With PW91, we obtain for L12 Fe₃Ni [Pm3̄m, no. 221] (remark: doubtful: it includes the strain energy of another functional's geometry) a ΔE_mix vs. Fm3̄m Ni and Fm3̄m Fe of -55.90 meV atom⁻¹. Calculations on Al₂CS [P3m1, no. 156] with HSE06@PBE yield a theoretical min. direct gap of 3.253 eV. Calculations on CdHgS2 [Pmn21] with DFT (r2SCAN) yield a lattice parameter along the a axis of 4.189 Å, a lattice constant b of 7.230 Å, a lattice parameter c of 6.821 Å, a density of 6.063 g/cc, an average nearest-neighbour interatomic distance of 2.553 Å and a closest atom–atom distance of 2.549 Å. With DFT (r2SCAN), we obtain for In₃NPAs [Cm, no. 8] a closest atom–atom distance of 2.175 Å.